First-principles data

| Formula | Symmetry | Method | Electron effective mass [m_e] |
|---|---|---|---|
| BiCrGeO5 | P-1 | r2SCAN+U | 0.75 |
| UPbTlCl6 | P-31c | r2SCAN+U | 2.30 |
| silver(I) selenite | P21/c | r²SCAN | 0.96 |
| Zn2SnSe4 | P-42m | r2SCAN+rVV10 | 0.18 |